First-principles data

At the PET-OMAD-S+D3(BJ) (machine-learned potential) level, LiMgBi (P6₃mc) shows a lowest zone-centre optic mode frequency (negative when imaginary) of 45.75 cm-1.

At the mTASK level, CsC₄N₃ (P1̄) (remark: doubtful) shows a directionally averaged hole effective mass (harmonic mean) of 4.890 m_e.

At the DFT-HSE06 level, W2RhAl (I4/mmm) shows an E_f of -0.23 eV atom⁻¹.

At the r2SCAN+rVV10 level, cubic MnZrF₆ (Fm3̄m) (-0.5% biaxial strain in the (001) plane) shows a magnetic moment per atom of 0.62 μB per atom.

At the AK13 level, CsIrO₂ (P3̄m1) shows a m_e* of 0.67 m_e.

At the DFT-HSE06 level, NbRuRhCu (Pmmm) shows a cell volume per atom of 13.9 Å^3/atom.

At the DFT-r2SCAN level, ScZr2Zn6 (P6/mmm) shows a cell volume per atom of 17.0 Å^3/atom.

At the DFT-HSE06 level, VNi (P4/mmm) shows a Θ_D (elastic) of 513.4 K.

At the DFT-r2SCAN level, Sc₆Al₂NO (Fm3̄m) shows an electron-phonon coupling strength λ of 0.258 and an electron mean free path λ (300 K) of 6.316 nm.

At the optB86b-vdW level, RuNiAgAl2 (I4mm) shows a mean density of states in a window of roughly ±0.2 eV centred on E_F of 0.400 states/eV per atom.

At the DFT-r2SCAN level, Pb₂MnTeO₆ (Fm3̄m) (remark: not the ground state) shows a magnetic moment per atom of 0.50 μB per atom.

According to rev-vdW-DF2, MgBi₂O₆ (P3̄1m) has an elastic constant C44 of 48.93 GPa, a ν (Hill average) of 0.300, a longitudinal wave speed c_L in a polycrystal of 4.694 km/s, a polycrystalline shear wave velocity of 2.509 km/s and a Θ_D (elastic) of 353.4 K.

At the DFT-r2SCAN level, AgTaCl₆ (R3̄) shows a lowest zone-centre optic mode frequency (negative when imaginary) of 47.62 cm-1.

At the TM level, FrAgCu₂Se₂ (C2/m) shows a cell volume per atom of 30.2 Å^3/atom.

At the PBEsol+DMFT level, V₂CGa (R3̄m) shows a maximum long-time d-shell magnetic moment in the paramagnetic phase of 0.160 μ_B, a maximum instantaneous local moment of a d shell of 1.802 μ_B and a m*/m_band of 1.220.

According to DFT-r2SCAN, ordered CeMnSi₀.₂₅Ge₀.₇₅ (I4mm) (at 15 GPa) has a change in cell volume of -11.81 %.

At the HISS level, MgSc2HfO6 (R-3) shows a computed electronic band gap of 7.31 eV.

At the SCAN level, Sn2SeS3 (R-3m) (remark: doubtful: it includes the strain energy of another functional's geometry) shows an E_f of -0.44 eV atom⁻¹.

According to DFT-PBEsol, ordered Zr₀.₇₅Hf₀.₂₅N (Pmm2) has an E_f of -1.88 eV atom⁻¹.

According to DFT-PBEsol, SrFe2S4 (I4/m) (on the lattice of BaFe2S4) has a lowest zone-centre optic mode frequency (negative when imaginary) of -43.45 cm-1.

According to DFT-PBEsol, CaTl₂Br₄ (C2/m) has an ε_s of 12.8.

At the DFT-HSE06 level, AgAu₂Al (P6₃/mmc) shows a lowest zone-centre optic mode frequency (negative when imaginary) of 48.73 cm-1.

At the r2SCAN+SOC level, YRu₂GeSi (Fmm2) shows a mean density of states in a window of roughly ±0.4 eV centred on E_F of 0.467 states/eV per atom.

At the PBEsol+D3 level, Cs2SrCl4 (I4/mmm) (remark: without LO-TO splitting) shows a highest Γ-point phonon frequency of 281 cm-1.